We ran DFT (PBEsol) on Au4CuGa (No. 65) and found that its bulk modulus K is 160 GPa.
When neutral V_Ga (9-fold site) in Ga5Rh2 (No. 2) (Rh-rich limit, 28-atom supercell) is calculated with SevenNet-l3i5 (machine-learned potential), the E_form is 0.21 eV.
When Ba2Ga3Ge4In (No. 115) is calculated with DFT (PBEsol), the DOS within ~0.4 eV of E_F is 0.349 states/eV per atom.
We ran DFT (r2SCAN) on neutral V_Nb (site 1 of 2) in K3Nb2O9Ta (No. 6) (30-atom host supercell) and found that its average outward relaxation of the first-neighbor shell around the defect is 0.103 Å and its greatest distance moved by any host atom is 0.200 Å.